According to r²SCAN+rVV10, tetragonal Be1 K2 Se4 Sn1 (space group I-4) has a formation energy from the elements of -1.0 eV atom⁻¹.
According to r²SCAN, CaPdO3 (space group Imma) has a formation energy from the elements of -1.6 eV atom⁻¹.
According to r²SCAN+U, Fe15O16 (space group C2/m) has a formation energy from the elements of -1.4 eV atom⁻¹.
At the r²SCAN level, hexagonal Sn6 Ta6 Y1 (space group P6/mmm) shows a formation energy from the elements of -0.2 eV atom⁻¹.
According to r²SCAN, orthorhombic Ca1 Pd5 Sb2 (space group Immm) has a formation energy from the elements of -0.6 eV atom⁻¹.
According to r²SCAN, monoclinic Li4 O6 (space group Cc) has a formation energy from the elements of -1.1 eV atom⁻¹.
At the r²SCAN level, rhombohedral Ca1 Ir9 Y2 (space group R-3m) shows a formation energy from the elements of -0.5 eV atom⁻¹.
At the r²SCAN level, orthorhombic In3 Pd1 Sr1 (space group Pnma) shows a formation energy from the elements of -0.6 eV atom⁻¹.
According to r²SCAN+U+rVV10, Co(H2PO2)Cl·H2O (space group Pbca) has a formation energy from the elements of -1.2 eV atom⁻¹.
According to r²SCAN, tetragonal C1 In1 Ru1 Sc2 (space group P4/mmm) has a formation energy from the elements of -0.6 eV atom⁻¹.
According to r²SCAN, HfCu2Al5 (space group I4/mmm) has a formation energy from the elements of -0.3 eV atom⁻¹.
At the r²SCAN level, monoclinic Fr2 H5 Na3 (space group C2/m) shows a formation energy from the elements of -0.2 eV atom⁻¹.
At the r²SCAN level, orthorhombic Al4 Ca1 Ni2 (space group Pnma) shows a formation energy from the elements of -0.4 eV atom⁻¹.
According to r²SCAN, rhombohedral Ti4 V9 (space group R-3m) has a formation energy from the elements of 0.1 eV atom⁻¹.
At the r²SCAN level, bixbyite-type uranium sesquinitride shows a formation energy from the elements of -1.7 eV atom⁻¹. When it is measured, the formation enthalpy is -169 kcal/mol (298 K).
At the r²SCAN level, trigonal Ag3 Se3 Y1 (space group P-31m) shows a formation energy from the elements of -0.8 eV atom⁻¹.
At the r²SCAN level, tetragonal Co1 N1 Sr2 Zn1 (space group P4/mmm) shows a formation energy from the elements of -0.4 eV atom⁻¹.
At the r²SCAN+rVV10 level, triclinic C6H5Cl3KNO5Ru (space group P-1) shows a formation energy from the elements of -0.7 eV atom⁻¹.
At the r²SCAN+rVV10 level, TlHgSbCl6 (space group P-31c) shows a formation energy from the elements of -1.0 eV atom⁻¹.
At the r²SCAN+U+rVV10 level, triclinic C6H20CuMnO16 (space group P-1) shows a formation energy from the elements of -1.0 eV atom⁻¹.
At the r²SCAN level, CuO (space group I4/m) shows a formation energy from the elements of -0.7 eV atom⁻¹. Experiment gives CuO (tenorite, C2/c) a formation enthalpy of -37.6 kcal/mol (298 K).
At the r²SCAN level, monoclinic Ir1 La4 Pd1 (space group C2/c) shows a formation energy from the elements of -0.6 eV atom⁻¹.
According to r²SCAN+rVV10, monoclinic Al1 Cl1 S1 (space group C2/m) has a formation energy from the elements of -1.5 eV atom⁻¹.
At the r²SCAN level, hexagonal Ge1 Mn3 Nb2 (space group P63/mmc) shows a formation energy from the elements of -0.2 eV atom⁻¹.
According to r²SCAN, NbNi2Si2 (space group I4/mmm) has a formation energy from the elements of -0.6 eV atom⁻¹.
According to r²SCAN, rhombohedral Ba1 Mg2 Sn2 Zn2 (space group R-3m) has a formation energy from the elements of -0.4 eV atom⁻¹.
At the r²SCAN level, tetragonal Al1 C1 Cr1 Fe2 (space group P4/mmm) shows a formation energy from the elements of 0.0 eV atom⁻¹.
At the r²SCAN level, tetragonal Cr1 In1 Pt6 (space group P4/mmm) shows a formation energy from the elements of -0.4 eV atom⁻¹.
At the r²SCAN+rVV10 level, monoclinic Bi1 Cl6 Cs1 Cu1 (space group C2) shows a formation energy from the elements of -1.3 eV atom⁻¹.
At the r²SCAN+rVV10 level, C11H12ClN3S2 (space group P-1) shows a formation energy from the elements of -0.1 eV atom⁻¹.
At the r²SCAN+rVV10 level, monoclinic C3H6N4O3 (space group C2/c) shows a formation energy from the elements of -0.6 eV atom⁻¹.
At the r²SCAN level, tetragonal Au2 Ba5 Ga1 (space group I4/mcm) shows a formation energy from the elements of -0.5 eV atom⁻¹.